Calculated properties

Crystal & Symmetry & System & Method & Remark & Result \\
\hline
ZrAg4 & Immm & (001) surface, 7.3 Å film & HISS & - & work function φ 3.23 eV \\
B2NP & Pmc21 & Te substituting for P, 1 in 16 & PET-MAD-S 1.6 (machine-learned potential) & - & substitution energy E$_{sub}$ 4.16 eV \\
cubic Mg$_{6}$SiO$_{8}$ & Fm$\bar{3}$m & neutral oxygen vacancy (V$_\text{O}$) (6-fold site), 60-site supercell & GGA-PBEsol & - & computed maximum bandgap in the neighbourhood of the Fermi energy 2.676 eV; computed energy gap between occupied and unoccupied states 2.676 eV \\
rhombohedral GeBi$_{2}$Te$_{4}$ & R$\bar{3}$m & bismuth-site niobium (Nb$_\text{Bi}$), 1 out of 8 & r2SCAN+rVV10 & - & computed energy gap between occupied and unoccupied states 0.180 eV \\
monoclinic Sc$_{3}$AsSe$_{2}$ & C2/m & - & BEEF-vdW & - & mean density of states in a window of roughly ±0.4 eV centred on E$_{F}$ 0.541 states/eV per atom \\
(001) tetragonal ScNi$_{4}$As$_{2}$ surface & P4$_{2}$/mnm & 7.4-Å-thick slab & GGA-PBEsol & - & mean density of states in a window of roughly ±0.2 eV centred on E$_{F}$ 0.958 states/eV per atom \\
In3GaAsSb3 & R3m & - & GGA-PBEsol & without LO-TO splitting & highest Γ-point phonon frequency 206 cm⁻¹ \\
monoclinic monocalcium aluminate & P2$_{1}$/m & calcium-site lead (Pb$_\text{Ca}$), 1 out of 4 & r2SCAN+rVV10 & - & substitution energy E$_{sub}$ 5.15 eV \\
(010) monoclinic Cu$_{2}$CdSiSSe$_{3}$ surface & Cm & 11.9-Å-thick slab & N12-SX & - & electron affinity (EA) 3.87 eV \\
Sc4InC2S & P-6m2 & (11-20) surface, 8.4 Å film & r²SCAN & - & E$_{surf}$ 1.61 J/m2 \\
(100) monoclinic Mg$_{2}$Pd$_{3}$Zn$_{4}$ surface & C2/m & 8.3-Å-thick slab & r²SCAN & - & work function φ 3.82 eV \\
(010) monoclinic Ta$_{3}$MoAs$_{3}$P surface & Cm & 8.4-Å-thick slab & HSE & - & work function φ 4.84 eV \\